First-principles data

- ordered In0.5Ga0.125Al0.375P in Pm, monoclinic, neutral vacancy on the Al sublattice (VAl) (site 1 of 3), simulation box of 32 atoms: DFT (r2SCAN) (remark: doubtful: the moment doesn't fit the electron count, so bands are partly filled on this k-mesh) net spin magnetisation per cell 1.556 Bohr magnetons, maximum local spin moment 0.338 Bohr magnetons